thermal ALD, film: NiAl, starting surface: NiAl(100), Al-terminated, pulse sequence: Ni(CH2CHCH2)2, Al(CH3)2Cl, H2, doses: 10 Pa for 2 s then 100 Pa for 10 s then 100 Pa for 10 s, with 5 s purges
functional: a mean-field microkinetic model on optB88-vdW//rev-vdW-DF2 (worse than guessing on published processes)
remark: this model missed its lab check; growth from the precursor alone may be false; the model has no sink for the precursor's carbon, so any that stays limits growth; no growth of NiAl, with solid C favoured; that may be false, as this functional puts deposition too far uphill
net Al growth per cycle (100 °C): 0.00 atoms/nm²
net Ni growth per cycle (100 °C): 0.00 atoms/nm²
net Al growth per cycle (200 °C): 0.012 atoms/nm²
net Ni growth per cycle (200 °C): 0.012 atoms/nm²